Simulation summary

[r2SCAN+D3(BJ)] C3S8 (P-1), 2 GPa: softest optical mode frequency at q = 0 (negative if unstable) = 50.22 cm-1